DFT results

Compound	Symmetry	Functional	Result
Cd<sub>2</sub>Hg<sub>3</sub>S<sub>2</sub>Se<sub>3</sub>	Cm	Stillinger-Weber (force field)	polycrystalline shear modulus in the Voigt-Reuss-Hill approximation 25.88 GPa; aggregate Young's modulus Y (VRH) 67.48 GPa; ω<sub>max</sub>(Γ) of the simulation cell 351.9 cm^-1; ΔH<sub>mix</sub> relative to Cd<sub>5</sub>S<sub>2</sub>Se<sub>3</sub> (Cm) and Hg<sub>5</sub>S<sub>2</sub>Se<sub>3</sub> (Cm) -0.117 meV per atom; Poisson's ratio ν<sub>H</sub> in the Hill approximation 0.304; speed of sound (longitudinal, polycrystalline) 3.621 km/s
La<sub>3</sub>CoGa<sub>3</sub>Sn<sub>2</sub>	P-62m	PET-OMat-S (machine-learned potential)	polycrystalline shear modulus in the Voigt-Reuss-Hill approximation 31.26 GPa; aggregate Young's modulus Y (VRH) 80.09 GPa; stiffness matrix element C11 82.07 GPa; stiffness matrix element C12 43.10 GPa; stiffness matrix element C13 47.84 GPa; stiffness matrix element C33 115.5 GPa
RuRh<sub>2</sub>Pt<sub>6</sub>	C2/m	PET-OMAD-S (machine-learned potential)	polycrystalline shear modulus in the Voigt-Reuss-Hill approximation 114.6 GPa; aggregate Young's modulus Y (VRH) 301.2 GPa; Poisson's ratio ν<sub>H</sub> in the Hill approximation 0.314; speed of sound (longitudinal, polycrystalline) 4.735 km/s; polycrystalline transverse sound velocity 2.464 km/s; Debye temperature from elastic wave velocities 337.1 K
K2SrCr2O8	R-3m	PBEsol	polycrystalline shear modulus in the Voigt-Reuss-Hill approximation 17.29 GPa; aggregate Young's modulus Y (VRH) 45.68 GPa; stiffness matrix element C11 59.98 GPa; stiffness matrix element C12 34.04 GPa; stiffness matrix element C13 27.81 GPa; stiffness matrix element C33 86.26 GPa
Mg4RhNi	I422	MACE-MPA-0 (machine-learned potential)	polycrystalline shear modulus in the Voigt-Reuss-Hill approximation 27.12 GPa; aggregate Young's modulus Y (VRH) 70.42 GPa; stiffness matrix element C11 82.11 GPa; stiffness matrix element C12 57.26 GPa; stiffness matrix element C13 36.71 GPa; stiffness matrix element C33 98.04 GPa
YRuSn2	Cmcm	PET-OMat-S (machine-learned potential)	polycrystalline shear modulus in the Voigt-Reuss-Hill approximation 37.39 GPa; aggregate Young's modulus Y (VRH) 99.05 GPa; Poisson's ratio ν<sub>H</sub> in the Hill approximation 0.324; speed of sound (longitudinal, polycrystalline) 4.223 km/s; polycrystalline transverse sound velocity 2.153 km/s; Debye temperature from elastic wave velocities 256.3 K
Li<sub>3</sub>AgPb<sub>4</sub>Te<sub>4</sub>F<sub>4</sub>	I-42m	PET-MAD-S 1.6 (machine-learned potential)	polycrystalline shear modulus in the Voigt-Reuss-Hill approximation 15.34 GPa; aggregate Young's modulus Y (VRH) 41.32 GPa; ω<sub>max</sub>(Γ) of the simulation cell 348.5 cm^-1; ΔH<sub>mix</sub> relative to AgPbTeF (P4/nmm) and LiPbTeF (P4/nmm) 0.534 meV per atom; Poisson's ratio ν<sub>H</sub> in the Hill approximation 0.347; speed of sound (longitudinal, polycrystalline) 3.014 km/s
Sc6Pt4AlGa	C2/m	MACE-MPA-0 (machine-learned potential)	polycrystalline shear modulus in the Voigt-Reuss-Hill approximation 39.46 GPa; aggregate Young's modulus Y (VRH) 105.7 GPa; ω<sub>max</sub>(Γ) of the simulation cell 341.1 cm^-1; ΔH<sub>mix</sub> relative to Sc<sub>3</sub>Pt<sub>2</sub>Al (Immm) and Sc<sub>3</sub>Pt<sub>2</sub>Ga (Immm) 1.841 meV per atom; Poisson's ratio ν<sub>H</sub> in the Hill approximation 0.339; speed of sound (longitudinal, polycrystalline) 4.418 km/s